| Compound | Space group | Case | Theory | Remark | Result |
|---|---|---|---|---|---|
| cubic Cu | #225 | substitutional Ca dopant | r2SCAN + defect scattering theory | - | residual resistivity increase per at.% of defects, dilute limit 4.62 μΩ cm per at.% |
| zircon-type ZrSiO4 | - | Si monovacancy, -1 charge state, S = 1/2, symmetry close to C1 | DD-PBE0 on HSE06 geometries | the state is in doubt | total net spin on oxygen atoms 1.00 electrons; total net spin on silicon atoms 0.00 electrons; total net spin on zirconium atoms 0.00 electrons |
| α-quartz SiO2 | P3221 | interstitial H next to interstitial O, charge 0, spin 1/2, about C1 symmetry, nucleus: Si with 4 O at 1.59 to 1.63 Å, 3.14 Å from the atom with the most spin | HSE06 | the isotropic part lacks core polarization | eigenvalue of A(²⁹Si) closest to zero 1.32 MHz; ²⁹Si principal hyperfine coupling constant (intermediate in magnitude) 2.00 MHz; largest-magnitude principal value of the ²⁹Si hyperfine tensor 2.69 MHz |
| O vacancy in the vicinity of the a-In3GaZn2O8/a-HfO2 interface | - | distance to interface 1 = 0.4 Å, in a-HfO2, nearest neighbors 2 × Hf, 1 × In, 1 × Zn | HSE06 | one site in one model; one charge is only metastable; includes a wider rearrangement of the stack; not converged with the cell's size; a lower structure may be missing; this method missed its lab check; includes rebonding | vertical charge transition level above the VBM of amorphous In3GaZn2O8 (charge +1 → +2) 0.63 eV; reorganisation energy released in charge state +2 after vertical charge transition from +1 1.88 eV; total mass-weighted displacement, +2/+1 29.0 amu^½ Å |